{"formula": "CaInSn4", "sg": "C2/m", "xc": "HISS", "remark": "doubtful: it relaxed to a cell whose proportions differ from the given one's by over 8%", "density of electronic states g(E) within roughly 0.4 eV on either side of the Fermi level [states/eV per atom]": 0.348}
{"formula": "In5As2Sb3", "sg": "R3m", "xc": "HSE12s", "computed energy band gap [eV]": 0.0, "experiment": "InAs0.4Sb0.6 (alloy, F-43m): optical gap = 0.1 eV (298 K, approximate composition of gap minimum; may be raised by Moss-Burstein shift, optical absorption)"}
{"formula": "B2 TiRu", "sg": "Pm-3m, no. 221", "case": "+4.5% shear deformation between [001] and [110]", "xc": "DFT-LDA", "remark": "without LO-TO splitting", "highest phonon wavenumber at q = 0 (without LO–TO splitting) [1/cm]": 249}
{"formula": "Y2SiMoO8", "sg": "I-4, no. 82", "case": "-1.2% (001) biaxial strain", "xc": "GGA-PBEsol", "strain-induced change in total energy [meV atom⁻¹]": 3.508, "average in-plane stress (σ_xx + σ_yy)/2 (tensile > 0) [GPa]": -4.142}
{"formula": "Hf3TiS8", "sg": "C2/m", "xc": "evGW@r2SCAN", "computed smallest valence-to-conduction band gap at the same k-point [eV]": 1.322}
{"formula": "SrAgPO4", "sg": "I-4, no. 82", "xc": "MACE-MPA-0 (machine-learned potential)", "C11 [GPa]": 65.36, "C12 [GPa]": 48.06, "C13 [GPa]": 41.73, "C33 [GPa]": 46.35, "C44 [GPa]": -1.16}
{"formula": "BaSrCa2Ge2", "sg": "Pmn21, no. 31", "case": "with the lattice vectors of BaSrCa2Sn2", "xc": "SevenNet-l3i5+D3(BJ) (machine-learned potential)", "remark": "without LO-TO splitting", "highest phonon wavenumber at q = 0 (without LO–TO splitting) [1/cm]": 157}
{"formula": "Ti3Ir2Pt", "sg": "P4/mmm, no. 123", "case": "+1.2% (001) biaxial strain", "xc": "GGA-PBEsol", "V/N [Å^3/atom]": 15}
{"formula": "LaPdInGa2", "sg": "I-4m2, no. 119", "xc": "DFT-LDA", "formation enthalpy [eV/atom]": -0.7}
{"formula": "chalcopyrite CuBS2", "xc": "DFT-LDA", "formation enthalpy [eV/atom]": -0.5}
{"formula": "PdV", "sg": "Pm-3m, no. 221", "xc": "GGA-PBEsol", "remark": "without LO-TO splitting", "highest phonon wavenumber at q = 0 (without LO–TO splitting) [1/cm]": 168}
{"formula": "Au3Pd", "sg": "P63/mmc, no. 194", "xc": "GGA-PBEsol", "density of electronic states g(E) within roughly 0.2 eV on either side of the Fermi level [states/eV per atom]": 0.316}
{"formula": "cubic perovskite barium metasilicate", "xc": "SCAN", "remark": "doubtful", "harmonic average of the effective mass of holes over crystal directions [mₑ]": 0.944}
{"formula": "CaVZnF6", "sg": "P312, no. 149", "case": "+3.6% (0001) biaxial strain", "xc": "AM05", "lowest ω_opt(Γ) (< 0 if imaginary) [1/cm]": 107.2}
{"formula": "Cs4BeAs2", "sg": "R-3m, no. 166", "case": "with the lattice vectors of Cs4BeP2", "xc": "r2SCAN+D3(BJ)-ATM", "computed smallest valence-to-conduction band gap at the same k-point [eV]": 1.798}
{"formula": "Bi2S2Te", "sg": "C2/m", "case": "+0.75% uniaxial strain along [100]", "xc": "HSE06+D3(BJ)", "computed smallest valence-to-conduction band gap at the same k-point [eV]": 1.730, "strain-induced change in total energy [meV atom⁻¹]": 0.310, "uniaxial stress (tension positive) [GPa]": 0.483}
{"formula": "Pb4GeTe5", "sg": "I4/mmm, no. 139", "xc": "GFN1-xTB (tight binding)", "lowest ω_opt(Γ) (< 0 if imaginary) [1/cm]": -152.3}
{"formula": "Sr2AuAs", "sg": "Fm-3m, no. 225", "xc": "HSE", "remark": "without LO-TO splitting", "highest phonon wavenumber at q = 0 (without LO–TO splitting) [1/cm]": 125}
{"formula": "LuSc3N4", "sg": "P4/mmm", "xc": "DFT-LDA", "formation enthalpy [eV/atom]": -2.3}
{"formula": "RbKPtC2", "sg": "P3m1", "xc": "GGA-PBEsol", "computed energy band gap [eV]": 1.0}
{"formula": "ditungsten nitride", "sg": "P63/mmc, no. 194", "xc": "SevenNet-0 (machine-learned potential)", "formation enthalpy [eV/atom]": -0.1, "experiment": "W2N (Fm-3m): formation enthalpy = -17 kcal/mol (298 K)"}
{"formula": "TiSnS3Se", "sg": "Pm, no. 6", "case": "under an applied pressure of 4 GPa", "xc": "r2SCAN+D3(BJ)", "remark": "without LO-TO splitting", "highest phonon wavenumber at q = 0 (without LO–TO splitting) [1/cm]": 362}
{"formula": "K2HfCl4Br2", "sg": "I4/m, no. 87", "xc": "optB88-vdW", "remark": "doubtful", "harmonic average of the effective mass of holes over crystal directions [mₑ]": 1.981}
{"formula": "Al2Ni3In", "sg": "R-3m, no. 166", "xc": "r²SCAN", "formation enthalpy [eV/atom]": -0.1}